Simulation summary

DFT-r2SCAN gives Pt<sub>2</sub>Ca<sub>13</sub> (space group P-1, triclinic) a N(E<sub>F</sub>) with SOC of 0.87 per eV per atom and an atomization energy per atom with SOC of 2.81 eV atom⁻¹.